Simulation summary

[G0W0@ωB97X-D3(BJ)//ωB97X-D3(BJ)] gaseous GaMe2(hfac), name: (hexafluoroacetylacetonato)dimethylgallium (remark: not checked against measurements): binding energy of occupied level 26 counted down from the HOMO, degenerate levels counted once = 26.0 eV, binding energy of occupied level 27 counted down from the HOMO, degenerate levels counted once = 26.2 eV, binding energy of occupied level 28 counted down from the HOMO, degenerate levels counted once = 33.2 eV, binding energy of occupied level 29 counted down from the HOMO, degenerate levels counted once = 38.5 eV
[G0W0@ωB97X-D3(BJ)//ωB97X-D3(BJ)] gaseous [Al(NMe2)3]2, name: tris(dimethylamido)aluminium dimer (remark: not checked against measurements): binding energy of occupied level 26 counted down from the HOMO, degenerate levels counted once = 21.0 eV, binding energy of occupied level 27 counted down from the HOMO, degenerate levels counted once = 22.3 eV, binding energy of occupied level 28 counted down from the HOMO, degenerate levels counted once = 23.0 eV, binding energy of occupied level 29 counted down from the HOMO, degenerate levels counted once = 26.7 eV, binding energy of occupied level 30 counted down from the HOMO, degenerate levels counted once = 27.9 eV